Relaxed structures from a DFT study of these cases:
- MoO2Cl2 adsorbed on a full inhibitor layer of octylphosphonic acid (bound by OctPO3H2 + OH* → PC8H18O3* + H2O; 4.1 per nm²) on amorphous SiO2 with 4.1 OH per nm²
- the reaction [C8H17O3P]H* + MoO2Cl2 → [C8H17O3P]MoO2Cl* + HCl at a full inhibitor layer of octylphosphonic acid (bound by OctPO3H2 + OH* → PC8H18O3* + H2O; 4.1 per nm²) on amorphous SiO2 with 4.1 OH per nm²
- MoO2Cl2 adsorbed on a full inhibitor layer of octylphosphonic acid (bound by OctPO3H2 + OH* → PC8H18O3* + H2O; 4.1 per nm²), less one molecule per cell, on amorphous SiO2 with 4.1 OH per nm²
- the reaction O-H* + MoO2Cl2 → O-MoO2Cl* + HCl at a full inhibitor layer of octylphosphonic acid (bound by OctPO3H2 + OH* → PC8H18O3* + H2O; 4.1 per nm²), less one molecule per cell, on amorphous SiO2 with 4.1 OH per nm²

They can include metastable forms and reference structures, such as a clean host or a free molecule. Learned potentials proposed many of the starting structures, and made any amorphous part.

A slab (C40Cl2H97MoO72P5Si29), relaxed in r2SCAN+rVV10 with the first 34 atoms held:
246
Lattice="12.0481 0 0 -0.1842 12.0409 0 0 0 35" pbc="T T F"
H 6.495 8.504 6
H 1.397 2.37 6.221
H 5.891 4.253 6.189
H 11.44 11.547 6.236
O 0.269 11.591 6.618
O 0.771 2.226 6.933
O 8.161 3.645 7.092
H 10.633 4.226 7.212
Si 6.606 3.958 7.436
Si 6.571 8.685 7.449
Si 0.771 0.764 7.654
O 7.192 10.182 7.743
H 2.94 4.14 7.884
Si 9.444 3.98 8.027
O 5.941 2.668 8.147
O 7.549 7.546 8.092
O 5.076 8.57 8.086
O 2.237 0.405 8.21
O 6.488 5.182 8.481
O 9.145 0.083 8.704
O 11.695 0.874 8.784
O 9.067 5.368 8.81
O 3.884 10.753 8.875
O 9.703 2.679 8.951
Si 7.654 6.183 8.968
Si 7.948 10.878 9.001
Si 3.326 0.06 9.346
Si 10.2 1.178 9.301
Si 4.285 9.267 9.312
O 8.806 9.659 9.647
O 2.968 8.441 9.835
O 6.863 11.426 10.101
O 5.329 9.28 10.562
O 2.308 11.819 10.685
Si 2.996 4.288 9.326
O 2.95 5.88 9.484
O 4.472 1.169 9.665
Si 5.362 2.526 9.684
O 4.376 3.76 9.979
O 1.791 3.539 10.112
O 7.335 6.432 10.543
Si 2.831 7.027 10.583
O 10.279 1.076 10.908
O 6.476 2.648 10.891
Si 9.216 9.463 11.199
O 1.383 6.855 11.294
O 10.725 9.957 11.392
O 11.698 3.243 11.487
Si 1.266 3.3 11.628
O 4.131 7.021 11.567
O 8.995 7.969 11.741
Si 7.106 11.45 11.702
O 8.996 3.162 11.777
Si 10.417 2.36 11.9
Si 4.944 8.399 11.909
Si 7.65 7.085 11.989
Si 1.998 0.305 12.123
Si 7.565 2.451 12.091
O 8.251 10.402 12.083
O 7.814 0.856 12.152
O 1.95 1.933 12.214
O 0.307 11.836 12.26
O 6.392 8.008 12.507
O 1.627 4.591 12.557
Si 1.101 6.12 12.719
Si 11.449 10.591 12.683
O 5.846 11.082 12.656
O 3.896 9.213 12.848
O 7.917 6.065 13.198
O 0.281 9.357 13.245
O 11.604 6.156 13.252
O 2.695 11.598 13.27
O 10.702 1.865 13.4
O 7.252 2.8 13.676
O 10.38 11.233 13.72
O 1.861 7.129 13.76
Si 3.274 10.237 13.942
Si 1.077 8.451 14.323
Si 5.876 11.149 14.284
Si 10.395 0.655 14.423
O 4.005 4.83 14.48
O 6.261 0.631 14.668
Si 11.056 6.582 14.74
H 3.109 4.551 14.803
Si 7.902 6.354 14.831
O 9.526 6.973 14.794
O 7.072 10.153 14.797
O 8.853 0.905 14.887
Si 7.446 1.696 14.87
O 6.201 5.867 14.873
O 2.207 9.457 14.896
O 4.496 10.639 14.915
H 9.784 9.419 15.125
O -0.066 7.832 15.302
O 1.543 4.188 15.432
P 4.929 5.423 15.595
H 4.284 7.714 15.639
O 7.404 7.813 15.619
O 11.402 0.634 15.672
O 11.319 5.339 15.776
O 8.323 5.139 15.898
H 9.195 10.889 15.868
P 7.645 9.284 15.959
C 9.332 9.819 16.031
H 11.613 1.49 16.093
H 3.038 6.665 16.289
C 4.115 6.864 16.308
O 7.202 2.23 16.408
P 0.413 4.411 16.355
O 11.665 3.111 16.732
O 5.175 4.409 16.698
H 11.25 9.928 16.864
H 4.868 2.834 17.053
H 10.715 3.343 17.106
C 10.256 9.666 17.235
O 6.866 9.565 17.256
O 4.919 1.887 17.372
P 8.575 4.919 17.425
H 6.649 10.572 17.402
O 6.351 11.978 17.393
P 6.401 1.412 17.531
H 6.358 4.668 17.516
O 9.426 3.714 17.646
H 10.225 6.598 17.602
H 10.323 8.635 17.573
H 1.224 6.181 17.73
C 4.584 7.168 17.73
H 5.671 7.283 17.738
H 4.308 9.3 17.793
H 2.906 4.345 17.856
C 0.913 5.145 17.912
H 9.692 11.591 17.984
O 7.178 4.879 18.113
H 8.644 7.199 18.124
H 0.679 11.014 18.126
C 9.334 6.351 18.183
H 2.857 8.388 18.151
C 3.941 8.416 18.325
H 4.369 6.302 18.364
C 9.903 10.595 18.388
C 2.049 4.335 18.536
H 9.063 1.606 18.616
H 1.746 3.286 18.626
H 0.04 5.177 18.571
H 0.117 0.45 18.699
H 8.978 10.255 18.869
C 0.211 11.475 19.004
H 3.039 11.792 19.026
C 6.992 1.959 19.118
H 6.907 3.044 19.152
H 11.354 7.459 19.449
C 11.015 10.698 19.427
H 2.459 1.248 19.502
C 8.409 1.517 19.486
H 4.537 4.332 19.55
C 9.736 6.077 19.637
H 10.299 5.14 19.681
H 6.266 9.157 19.704
H 11.328 9.694 19.723
H 8.403 0.461 19.776
H 6.26 1.563 19.832
H 2.609 5.952 19.837
C 4.196 8.562 19.829
C 2.691 0.235 19.853
C 2.487 4.863 19.896
H 6.035 7.438 19.953
H 11.032 1.969 20.148
C 10.584 7.212 20.191
C 5.657 8.425 20.248
H 3.814 9.533 20.161
C 1.214 11.53 20.15
H 8.986 3.42 20.255
H 8.842 5.925 20.252
H 9.965 8.111 20.292
H 10.612 11.162 20.334
C 3.797 4.234 20.355
H 3.609 7.808 20.369
H 3.655 3.156 20.502
H 1.459 10.506 20.463
C 8.973 2.383 20.604
H 1.702 4.685 20.643
H 4.51 0.861 20.881
C 10.375 1.975 21.029
H 0.73 11.997 21.018
C 3.588 0.311 21.083
H 0.853 8.253 21.073
H 6.441 4.537 21.205
H 10.358 0.943 21.401
H 11.864 5.988 21.407
H 3.68 11.352 21.431
H 8.303 2.362 21.469
H 4.443 5.942 21.48
C 11.285 6.914 21.51
C 4.359 4.858 21.623
H 7.963 9.087 21.597
H 0.983 2.427 21.65
H 10.996 3.91 21.736
C 5.874 8.598 21.746
H 7.64 7.381 21.834
H 3.075 0.81 21.91
C 0.173 8.047 21.912
C 5.725 4.303 22.005
C 10.972 2.876 22.101
H 5.676 3.207 22.061
H 11.634 8.961 22.053
H 5.547 9.598 22.053
C 7.328 8.384 22.152
H 10.548 6.729 22.302
H 5.237 7.896 22.298
Cl 7.041 12.027 22.345
C 0.322 2.453 22.528
H 3.656 4.715 22.453
H 2.645 9.073 22.644
H 0.288 1.423 22.907
H 8.354 4.742 22.855
H 10.313 2.884 22.978
H 1.583 6.844 22.99
H 0.708 10.612 23.039
H 1.049 4.367 23.187
C 1.012 7.766 23.152
H 2.991 2.743 23.266
C 6.239 4.854 23.327
H 6.188 5.947 23.298
C 1.977 8.9 23.497
C 0.935 3.354 23.593
C 7.664 4.422 23.641
C 7.578 8.538 23.645
H 7.736 3.332 23.708
H 8.623 8.354 23.902
C 1.285 10.206 23.872
H 0.352 7.574 24.007
H 7.335 9.549 23.983
C 2.278 2.837 24.087
H 5.567 4.536 24.132
Mo 6.038 0.185 24.242
H 6.961 7.848 24.225
H 2.015 10.963 24.162
O 5.297 1.689 24.271
H 2.621 8.585 24.324
O 4.633 11.076 24.276
H 0.238 3.443 24.434
H 2.172 1.846 24.537
H 8.017 4.838 24.586
H 0.6 10.057 24.712
H 2.724 3.496 24.833
Cl 7.157 12.01 26.063

A slab (C40Cl2H97MoO72P5Si29), relaxed in r2SCAN+rVV10 with the first 34 atoms held:
246
Lattice="12.0481 0 0 -0.1842 12.0409 0 0 0 35" pbc="T T F"
H 6.495 8.504 6
H 1.397 2.37 6.221
H 5.891 4.253 6.189
H 11.44 11.547 6.236
O 0.269 11.591 6.618
O 0.771 2.226 6.933
O 8.161 3.645 7.092
H 10.633 4.226 7.212
Si 6.606 3.958 7.436
Si 6.571 8.685 7.449
Si 0.771 0.764 7.654
O 7.192 10.182 7.743
H 2.94 4.14 7.884
Si 9.444 3.98 8.027
O 5.941 2.668 8.147
O 7.549 7.546 8.092
O 5.076 8.57 8.086
O 2.237 0.405 8.21
O 6.488 5.182 8.481
O 9.145 0.083 8.704
O 11.695 0.874 8.784
O 9.067 5.368 8.81
O 3.884 10.753 8.875
O 9.703 2.679 8.951
Si 7.654 6.183 8.968
Si 7.948 10.878 9.001
Si 3.326 0.06 9.346
Si 10.2 1.178 9.301
Si 4.285 9.267 9.312
O 8.806 9.659 9.647
O 2.968 8.441 9.835
O 6.863 11.426 10.101
O 5.329 9.28 10.562
O 2.308 11.819 10.685
Si 2.992 4.287 9.33
O 2.935 5.879 9.491
O 4.472 1.171 9.667
Si 5.362 2.529 9.685
O 4.375 3.763 9.977
O 1.793 3.536 10.125
O 7.334 6.431 10.539
Si 2.827 7.028 10.59
O 10.283 1.066 10.905
O 6.482 2.657 10.89
Si 9.212 9.471 11.203
O 1.389 6.858 11.322
O 10.719 9.965 11.418
O 11.708 3.223 11.516
Si 1.275 3.293 11.644
O 4.134 7.019 11.566
O 8.996 7.973 11.736
Si 7.109 11.468 11.696
O 9.015 3.165 11.763
Si 10.421 2.34 11.907
Si 4.951 8.394 11.907
Si 7.659 7.082 11.982
Si 1.999 0.297 12.128
O 7.828 0.869 12.142
Si 7.581 2.465 12.084
O 8.243 10.41 12.083
O 1.961 1.925 12.224
O 0.304 11.834 12.284
O 6.399 8.002 12.5
O 1.63 4.587 12.573
O 5.829 11.139 12.638
Si 1.104 6.115 12.744
Si 11.463 10.574 12.708
O 3.913 9.207 12.856
O 7.934 6.049 13.178
O 0.33 9.347 13.223
O 11.608 6.155 13.279
O 2.703 11.588 13.27
O 10.675 1.815 13.401
O 7.297 2.818 13.672
O 1.865 7.116 13.794
O 10.413 11.174 13.8
Si 3.292 10.234 13.947
Si 1.091 8.454 14.337
Si 5.873 11.221 14.262
Si 10.376 0.621 14.447
O 4.035 4.67 14.558
O 6.219 0.703 14.67
O 7.147 10.294 14.742
O 6.212 5.775 14.818
Si 7.882 6.365 14.806
Si 11.046 6.609 14.754
O 9.511 6.993 14.781
O 8.824 0.84 14.869
Si 7.463 1.709 14.866
H 3.124 4.454 14.884
O 2.228 9.456 14.908
O 4.524 10.651 14.907
O -0.08 7.87 15.304
O 7.273 7.863 15.397
O 1.501 4.176 15.467
H 4.294 7.663 15.514
H 9.743 9.951 15.457
P 4.962 5.379 15.602
O 11.371 0.678 15.705
O 11.316 5.396 15.826
P 7.527 9.296 15.871
O 8.299 5.278 16.008
H 11.54 1.548 16.114
H 3.044 6.626 16.175
C 4.118 6.843 16.217
C 9.215 9.551 16.323
O 7.299 2.259 16.404
P 0.389 4.436 16.402
H 9.632 8.56 16.488
O 11.599 3.161 16.786
O 5.256 4.475 16.786
H 5.009 2.973 17.085
O 6.587 9.546 17.066
H 10.682 3.438 17.195
H 11.495 10.705 17.199
H 6.466 10.545 17.286
O 5.025 2.006 17.377
H 9.131 11.45 17.367
O 6.383 12.031 17.416
P 6.48 1.47 17.54
P 8.596 5.131 17.535
H 4.071 9.315 17.529
H 0.949 0.109 17.627
H 10.275 6.81 17.639
C 4.53 7.222 17.638
C 9.413 10.412 17.567
H 3.298 0.586 17.666
H 6.408 4.853 17.658
H 5.606 7.4 17.678
O 9.436 3.926 17.797
H 2.919 4.354 17.819
H 1.221 6.2 17.761
C 0.93 5.16 17.953
H 2.707 8.311 17.968
C 10.862 10.339 18.011
C 3.784 8.453 18.139
O 7.206 5.121 18.249
C 9.382 6.594 18.232
H 8.701 7.446 18.151
H 11.141 9.292 18.177
H 2.87 10.969 18.162
H 4.338 6.374 18.3
H 8.758 10.063 18.375
C 2.718 12.008 18.47
C 1.409 0.204 18.614
C 2.106 4.378 18.55
H 0.075 5.182 18.636
H 9.168 1.667 18.66
H 1.815 3.335 18.714
H 1.216 1.235 18.936
H 10.862 0.101 19.137
C 7.097 2.034 19.111
H 7.073 3.125 19.097
C 11.106 11.146 19.273
H 4.635 4.375 19.392
H 11.605 7.463 19.424
C 8.486 1.539 19.505
H 5.799 9.945 19.502
H 1.016 10.299 19.538
C 4.008 8.75 19.619
C 0.539 11.289 19.591
H 4.547 12.016 19.638
C 3.678 0.248 19.747
H 8.452 0.469 19.735
H 2.719 6.074 19.708
C 9.786 6.349 19.694
H 6.109 8.231 19.707
H 6.34 1.715 19.837
C 2.625 4.99 19.847
H 10.187 5.333 19.777
H 3.382 9.599 19.908
H 3.63 1.312 19.999
C 5.447 9.048 20.024
H 11.079 2.157 20.101
H 10.562 10.689 20.11
C 10.845 7.327 20.204
H 3.647 7.903 20.215
C 3.98 4.426 20.27
H 8.896 6.377 20.332
H 10.405 8.315 20.375
H 8.933 3.399 20.458
H 3.861 3.392 20.615
H 0.675 11.639 20.62
H 3.096 11.731 20.601
C 9.028 2.332 20.692
H 1.894 4.857 20.654
H 6.67 4.664 20.865
C 10.483 2.027 21.015
H 4.785 6.283 20.972
H 1.367 7.746 20.966
H 10.59 0.973 21.3
C 4.665 5.259 21.347
H 11.847 5.772 21.254
H 1.052 2.715 21.413
C 11.547 6.807 21.455
H 7.709 8.841 21.534
C 5.595 9.247 21.526
H 7.308 10.547 21.51
H 8.4 2.156 21.576
H 10.939 3.959 21.839
C 6.034 4.732 21.755
C 0.743 7.591 21.856
H -0.093 9.588 21.863
H 4.918 10.043 21.86
H 5.265 8.339 22.048
C 7.018 9.586 21.953
H 2.378 9.794 21.986
C 11.07 2.905 22.11
H 5.934 3.71 22.142
H 4.017 5.332 22.231
H 8.76 5.032 22.334
H 10.843 6.758 22.296
C 0.497 2.62 22.357
H 6.811 6.623 22.4
Cl 5.438 0.829 22.471
H 1.346 6.979 22.538
C 0.489 8.936 22.525
H 0.611 1.573 22.662
H 3.19 3.119 22.826
C 6.719 5.605 22.799
C 1.794 9.63 22.898
H 10.509 2.766 23.042
H 1.021 11.647 23.004
H 1.113 4.555 23.068
C 8.096 5.094 23.199
C 1.138 3.514 23.411
H -0.12 8.784 23.425
H 2.393 8.955 23.52
C 7.182 9.633 23.465
H 8.034 4.092 23.631
C 1.593 10.952 23.622
C 2.572 3.107 23.728
H 6.079 5.679 23.686
H 8.185 9.947 23.761
H 8.57 5.742 23.939
H 6.99 8.652 23.907
H 6.464 10.326 23.917
H 2.547 11.428 23.863
H 2.603 2.09 24.132
H 0.536 3.483 24.326
Mo 6.218 1.356 24.51
H 3.036 3.771 24.459
Cl 8.454 1.112 24.623
H 1.044 10.813 24.557
O 5.809 2.942 24.869
O 5.469 0.393 25.659

A slab (C40H97O70P5Si29), relaxed in r2SCAN+rVV10 with the first 34 atoms held:
241
Lattice="12.0481 0 0 -0.1842 12.0409 0 0 0 35" pbc="T T F"
H 6.495 8.504 6
H 1.397 2.37 6.221
H 5.891 4.253 6.189
H 11.44 11.547 6.236
O 0.269 11.591 6.618
O 0.771 2.226 6.933
O 8.161 3.645 7.092
H 10.633 4.226 7.212
Si 6.606 3.958 7.436
Si 6.571 8.685 7.449
Si 0.771 0.764 7.654
O 7.192 10.182 7.743
H 2.94 4.14 7.884
Si 9.444 3.98 8.027
O 5.941 2.668 8.147
O 7.549 7.546 8.092
O 5.076 8.57 8.086
O 2.237 0.405 8.21
O 6.488 5.182 8.481
O 9.145 0.083 8.704
O 11.695 0.874 8.784
O 9.067 5.368 8.81
O 3.884 10.753 8.875
O 9.703 2.679 8.951
Si 7.654 6.183 8.968
Si 7.948 10.878 9.001
Si 3.326 0.06 9.346
Si 10.2 1.178 9.301
Si 4.285 9.267 9.312
O 8.806 9.659 9.647
O 2.968 8.441 9.835
O 6.863 11.426 10.101
O 5.329 9.28 10.562
O 2.308 11.819 10.685
Si 2.992 4.289 9.329
O 2.939 5.881 9.487
O 4.471 1.171 9.666
Si 5.36 2.529 9.683
O 4.374 3.763 9.977
O 1.792 3.542 10.125
O 7.336 6.432 10.54
Si 2.83 7.028 10.588
O 10.282 1.066 10.906
O 6.48 2.658 10.884
Si 9.217 9.471 11.203
O 1.39 6.857 11.316
O 10.721 9.972 11.422
O 11.706 3.225 11.509
Si 1.273 3.296 11.644
O 4.137 7.017 11.563
O 8.996 7.974 11.739
Si 7.111 11.464 11.697
O 9.01 3.166 11.752
Si 10.417 2.346 11.902
Si 4.95 8.395 11.906
Si 7.655 7.085 11.984
Si 2.004 0.298 12.131
O 7.817 0.87 12.147
Si 7.576 2.467 12.078
O 8.254 10.416 12.082
O 1.962 1.928 12.221
O 0.31 11.837 12.297
O 6.398 8.01 12.501
O 1.623 4.589 12.575
O 5.843 11.102 12.641
Si 1.102 6.12 12.74
Si 11.454 10.586 12.719
O 3.903 9.204 12.848
O 7.913 6.054 13.187
O 0.306 9.354 13.246
O 11.603 6.166 13.268
O 2.716 11.593 13.27
O 10.668 1.831 13.399
O 7.287 2.834 13.662
O 1.863 7.125 13.785
O 10.399 11.198 13.801
Si 3.298 10.233 13.945
Si 1.088 8.456 14.341
Si 5.89 11.208 14.265
Si 10.37 0.646 14.454
O 6.218 0.704 14.618
O 3.997 4.779 14.556
Si 11.04 6.611 14.745
Si 7.876 6.383 14.812
O 9.507 7.004 14.774
O 7.184 10.322 14.776
O 8.822 0.885 14.893
Si 7.442 1.723 14.854
H 3.093 4.536 14.885
O 6.191 5.834 14.858
O 2.228 9.461 14.903
O 4.541 10.627 14.903
O -0.074 7.856 15.313
O 7.305 7.89 15.416
H 9.819 9.891 15.44
O 1.504 4.212 15.482
H 4.267 7.728 15.544
P 4.927 5.444 15.625
O 11.377 0.703 15.701
O 11.285 5.379 15.801
P 7.582 9.317 15.894
O 8.294 5.264 15.983
H 11.552 1.573 16.11
H 3.024 6.693 16.218
C 4.097 6.914 16.255
C 9.284 9.556 16.329
O 7.206 2.258 16.39
P 0.374 4.459 16.402
H 9.669 8.562 16.549
O 11.617 3.169 16.799
O 5.186 4.499 16.786
H 4.865 2.939 16.979
O 6.666 9.561 17.107
O 4.868 1.96 17.21
H 10.681 3.426 17.186
H 11.608 10.842 17.197
H 6.475 10.56 17.286
H 9.225 11.505 17.288
O 6.252 12.013 17.33
P 6.323 1.449 17.461
P 8.567 5.073 17.508
H 3.973 9.401 17.548
C 9.512 10.476 17.528
H 6.364 4.808 17.622
O 9.411 3.867 17.749
H 1.171 6.261 17.725
H 10.245 6.755 17.675
C 4.508 7.316 17.672
H 5.579 7.522 17.699
H 2.854 4.388 17.868
C 0.876 5.227 17.941
H 1.398 0.336 18.013
H 2.656 8.351 18.027
C 10.966 10.435 17.983
H 11.27 9.392 18.14
O 7.177 5.042 18.214
C 9.34 6.522 18.243
H 8.658 7.376 18.171
C 3.73 8.534 18.173
H 4.344 6.467 18.341
H 8.867 10.159 18.356
H 8.943 1.738 18.634
C 2.034 4.462 18.588
H 0.006 5.269 18.604
H 1.724 3.434 18.804
H 3.374 1.416 19.019
H 3.321 11.722 19.043
H 10.922 0.187 19.123
C 1.481 0.425 19.103
C 6.85 1.987 19.073
H 6.768 3.074 19.106
C 11.138 11.22 19.275
H 0.979 1.365 19.368
H 5.714 10.115 19.421
C 2.957 0.521 19.485
C 8.263 1.551 19.468
H 4.533 4.384 19.482
H 2.697 6.202 19.646
H 11.473 7.477 19.592
H 6.089 8.418 19.649
C 3.977 8.866 19.647
H 1.05 10.376 19.628
H 8.282 0.475 19.668
C 9.71 6.246 19.707
H 6.097 1.587 19.763
H 10.19 5.263 19.768
C 0.528 11.332 19.777
C 2.552 5.135 19.852
H 3.329 9.7 19.938
C 5.42 9.221 19.984
H 10.504 10.758 20.044
H 10.809 2.393 20.079
C 3.867 4.535 20.341
H 8.798 6.173 20.311
C 10.65 7.292 20.296
H 3.665 8.018 20.268
H 10.124 8.248 20.407
H 8.59 3.403 20.486
C 8.757 2.337 20.679
H 1.8 5.088 20.65
H 3.687 3.537 20.761
H 4.85 6.36 20.868
H 0.517 11.509 20.857
C 3.208 0.567 20.988
C 10.234 2.125 20.976
H 4.262 0.756 21.209
H 10.431 1.062 21.158
H 6.494 4.485 21.153
H 7.443 10.642 21.198
H 0.704 3.205 21.442
C 4.573 5.421 21.36
H 7.741 8.927 21.395
H 2.625 1.363 21.46
H 11.721 5.859 21.454
H 0.981 8.023 21.478
C 5.664 9.466 21.466
H 2.755 11.67 21.479
H 8.153 2.087 21.562
C 11.242 6.831 21.623
C 7.13 9.759 21.768
H 5.043 10.303 21.812
H 11.156 9.625 21.949
H 10.47 3.992 22.018
C 5.825 4.802 21.962
H 5.343 8.59 22.044
C 10.742 2.939 22.157
H 3.875 5.696 22.162
C 0.213 7.789 22.228
C 0.2 2.836 22.346
H 10.435 6.648 22.344
H 6.843 6.659 22.305
H 0.486 1.781 22.433
H 5.56 3.892 22.517
H 8.512 4.826 22.716
H 1.416 10.234 22.66
C 11.658 9.083 22.759
H 2.76 3.783 22.871
C 6.57 5.764 22.879
H 0.737 7.284 23.048
H 10.233 2.614 23.074
H 11.539 11.818 23.13
C 7.412 9.973 23.248
C 0.641 10.002 23.399
H 8.467 10.191 23.429
H 0.46 4.66 23.454
C 7.821 5.155 23.494
H 10.879 8.841 23.494
C 0.715 3.599 23.56
H 6.826 10.808 23.641
H 5.892 6.109 23.67
C 2.217 3.445 23.756
H 7.148 9.084 23.827
H 2.484 2.397 23.921
C 0.025 11.291 23.925
H 7.579 4.281 24.104
H 8.349 5.868 24.131
H 1.149 9.471 24.212
H 0.781 11.97 24.324
H 0.183 3.251 24.453
H 2.578 4.021 24.61
H 11.353 11.085 24.72

A slab (C40H97O70P5Si29), relaxed in r2SCAN+rVV10 with the first 34 atoms held:
241
Lattice="12.0481 0 0 -0.1842 12.0409 0 0 0 35" pbc="T T F"
H 6.495 8.504 6
H 1.397 2.37 6.221
H 5.891 4.253 6.189
H 11.44 11.547 6.236
O 0.269 11.591 6.618
O 0.771 2.226 6.933
O 8.161 3.645 7.092
H 10.633 4.226 7.212
Si 6.606 3.958 7.436
Si 6.571 8.685 7.449
Si 0.771 0.764 7.654
O 7.192 10.182 7.743
H 2.94 4.14 7.884
Si 9.444 3.98 8.027
O 5.941 2.668 8.147
O 7.549 7.546 8.092
O 5.076 8.57 8.086
O 2.237 0.405 8.21
O 6.488 5.182 8.481
O 9.145 0.083 8.704
O 11.695 0.874 8.784
O 9.067 5.368 8.81
O 3.884 10.753 8.875
O 9.703 2.679 8.951
Si 7.654 6.183 8.968
Si 7.948 10.878 9.001
Si 3.326 0.06 9.346
Si 10.2 1.178 9.301
Si 4.285 9.267 9.312
O 8.806 9.659 9.647
O 2.968 8.441 9.835
O 6.863 11.426 10.101
O 5.329 9.28 10.562
O 2.308 11.819 10.685
Si 2.998 4.288 9.326
O 2.951 5.88 9.482
O 4.471 1.169 9.666
Si 5.362 2.526 9.684
O 4.378 3.761 9.979
O 1.794 3.54 10.114
O 7.335 6.43 10.543
Si 2.829 7.026 10.581
O 10.279 1.079 10.909
O 6.476 2.644 10.892
Si 9.21 9.462 11.201
O 1.38 6.851 11.291
O 10.719 9.956 11.398
O 11.697 3.247 11.483
Si 1.266 3.3 11.629
O 4.128 7.02 11.567
O 8.991 7.968 11.745
Si 7.105 11.455 11.7
O 8.995 3.165 11.776
Si 10.416 2.365 11.898
Si 4.943 8.397 11.908
Si 7.648 7.081 11.991
Si 1.996 0.304 12.122
Si 7.565 2.452 12.093
O 8.243 10.4 12.084
O 7.819 0.857 12.154
O 1.946 1.932 12.215
O 0.305 11.834 12.256
O 6.388 8.003 12.507
O 1.626 4.589 12.561
O 5.835 11.097 12.646
Si 1.098 6.118 12.717
Si 11.443 10.594 12.686
O 3.897 9.212 12.849
O 7.914 6.057 13.198
O 11.603 6.151 13.252
O 0.269 9.36 13.258
O 2.689 11.595 13.27
O 10.701 1.876 13.4
O 7.252 2.801 13.677
O 10.377 11.247 13.72
O 1.858 7.131 13.755
Si 3.272 10.235 13.942
Si 1.073 8.448 14.326
Si 5.871 11.154 14.274
Si 10.397 0.668 14.425
O 4.005 4.808 14.494
O 6.265 0.631 14.671
Si 11.056 6.57 14.742
H 3.109 4.534 14.82
Si 7.901 6.342 14.833
O 9.526 6.959 14.796
O 7.071 10.151 14.763
O 8.857 0.916 14.895
Si 7.446 1.701 14.876
O 6.201 5.846 14.877
O 2.206 9.454 14.896
O 4.495 10.644 14.912
H 9.79 9.403 15.095
O -0.064 7.819 15.306
O 1.548 4.179 15.468
P 4.926 5.417 15.602
H 4.259 7.698 15.588
O 7.396 7.811 15.593
O 11.406 0.647 15.672
O 11.316 5.323 15.774
H 9.2 10.878 15.828
O 8.32 5.137 15.914
P 7.645 9.283 15.925
C 9.333 9.808 15.996
H 11.612 1.498 16.104
H 3.036 6.656 16.289
C 4.111 6.869 16.287
O 7.198 2.232 16.413
P 0.412 4.416 16.38
O 5.165 4.419 16.722
O 11.671 3.118 16.78
H 11.239 9.947 16.849
H 4.862 2.84 17.062
H 10.718 3.349 17.147
O 6.869 9.577 17.217
C 10.247 9.66 17.207
O 4.914 1.891 17.374
P 8.567 4.922 17.443
H 6.651 10.585 17.366
O 6.342 11.98 17.394
P 6.394 1.413 17.535
H 6.347 4.676 17.534
H 10.332 8.626 17.534
H 10.222 6.594 17.613
H 4.267 9.356 17.65
O 9.418 3.718 17.675
H 1.186 6.231 17.71
C 4.592 7.23 17.692
H 5.677 7.36 17.685
H 2.897 4.41 17.881
C 0.897 5.194 17.921
H 9.616 11.559 17.975
O 7.17 4.884 18.13
H 8.64 7.21 18.114
H 2.847 8.431 18.089
H 0.602 11.115 18.079
C 9.325 6.359 18.191
C 3.933 8.494 18.238
H 4.394 6.387 18.361
C 9.864 10.567 18.368
C 2.049 4.427 18.571
H 0.021 5.226 18.577
H -0.003 0.505 18.707
H 9.052 1.616 18.68
H 1.756 3.382 18.717
H 8.953 10.19 18.849
C 0.135 11.533 18.978
H 2.956 11.917 18.955
C 6.971 1.952 19.132
H 6.897 3.038 19.163
H 11.348 7.462 19.434
C 10.979 10.698 19.401
H 2.342 1.347 19.453
C 8.375 1.494 19.528
H 4.537 4.449 19.549
H 6.26 9.366 19.491
H 10.257 5.154 19.716
C 9.713 6.103 19.652
C 4.215 8.734 19.724
H 11.336 9.702 19.675
C 2.607 0.34 19.793
H 8.36 0.43 19.783
H 6.22 1.564 19.829
H 2.622 6.111 19.777
C 2.5 5.027 19.897
H 6.086 7.672 19.894
H 3.807 9.711 20.006
H 10.966 2.126 20.119
C 5.689 8.672 20.114
C 1.158 11.595 20.105
C 10.582 7.232 20.188
H 8.813 5.981 20.263
H 3.663 7.995 20.32
H 9.977 8.139 20.287
H 10.565 11.127 20.321
H 8.82 3.379 20.434
C 3.815 4.422 20.376
H 1.437 10.573 20.393
H 3.667 3.359 20.608
C 8.909 2.318 20.694
H 1.723 4.891 20.66
H 4.428 0.997 20.801
C 3.517 0.434 21.012
C 10.361 2.008 21.027
H 0.893 8.217 21.001
H 0.679 12.033 20.99
H 6.468 4.729 21.097
H 10.454 0.956 21.321
H 4.504 6.207 21.347
H 8.022 9.517 21.303
H 11.837 5.985 21.403
H 3.627 11.481 21.361
C 11.296 6.935 21.499
H 8.28 2.167 21.58
H 0.946 2.58 21.56
C 4.417 5.138 21.576
C 5.958 8.988 21.579
H 7.762 7.826 21.681
H 3.004 0.927 21.842
H 10.872 3.938 21.83
H 5.628 10.01 21.805
C 0.239 8.035 21.865
C 7.433 8.842 21.937
C 5.793 4.606 21.955
H 11.741 8.97 22.031
C 10.938 2.885 22.131
H 5.735 3.525 22.142
H 5.359 8.329 22.221
H 10.569 6.792 22.309
H 3.739 5.067 22.435
C 0.334 2.542 22.472
H 2.788 8.923 22.477
H 8.472 5.059 22.618
H 0.386 1.503 22.823
H 1.624 6.758 22.883
H 10.322 2.793 23.034
H 6.368 6.386 23.002
H 0.977 10.572 22.995
H 3.017 2.988 23.091
H 0.973 4.482 23.142
C 1.114 7.711 23.069
C 6.39 5.304 23.171
C 2.163 8.782 23.367
C 7.734 9.119 23.403
C 0.944 3.456 23.528
C 7.815 4.864 23.471
H 8.798 9.015 23.623
H 7.862 3.792 23.675
H 7.433 10.132 23.68
C 1.576 10.124 23.79
C 2.34 3.021 23.949
H 5.751 5.121 24.042
H 0.484 7.556 23.954
H 2.365 10.837 24.041
H 7.19 8.428 24.052
H 2.832 8.417 24.152
H 8.228 5.388 24.336
H 2.32 2.02 24.388
H 0.286 3.483 24.404
H 2.772 3.702 24.686
H 0.936 10.011 24.669
